Computed values

According to transition-state theory on r²SCAN+rVV10, the reaction HfCl4 → HfCl3* + Cl* at a full inhibitor layer of 1,2-ethanedithiol (bound by ethanedithiol + OH* → C2H5S2* + H2O; 3.3 per nm²), less one molecule per cell, on OH-terminated amorphous HfO2 (6.7 OH nm⁻²) (supercell area 1.19 nm², p_gas = 10 Pa) (remark: not checked against measurements; from a constrained structure, not a true saddle; one patch of a glass that a learned potential made; the inhibitors move aside, over an unknown barrier; the product can fall back, so it assumes a further step that takes 1 s; the top may be a constrained point on the way into the layer; with estimated vibrations) has a log10 of the net rate per site in s⁻¹ at 150 °C, ignoring competing reactions of -0.3, a log10 of the net rate per site in s⁻¹ at 250 °C, ignoring competing reactions of -1.2 and a log10 of the net rate per site in s⁻¹ at 350 °C, ignoring competing reactions of -3.1.

At the transition-state theory on HSE06-D3(BJ)//r²SCAN+rVV10 level, the reaction O-[C3H9Si]* + Cu(dmap)2 → O-Cu(dmap)* + [C3H9Si]dmap (Cu(dmap)2 = bis(1-dimethylamino-2-propoxo)copper) at a full inhibitor layer of (dimethylamino)trimethylsilane (bound by SiMe3(NMe2) + H* → SiC3H9* + C2H7N; 2.8 per nm²), less one molecule per cell, on OH-terminated amorphous SiO2 (4.1 OH nm⁻²) (supercell area 1.45 nm², p_gas = 10 Pa) (remark: not checked against measurements; an unconfirmed saddle; one patch of a glass that a learned potential made; the slab has a lower form; with estimated vibrations) shows a log10 of the net rate per site in s⁻¹ at 150 °C, ignoring competing reactions of -17.1, a log10 of the net rate per site in s⁻¹ at 250 °C, ignoring competing reactions of -14.5 and a log10 of the net rate per site in s⁻¹ at 350 °C, ignoring competing reactions of -12.7.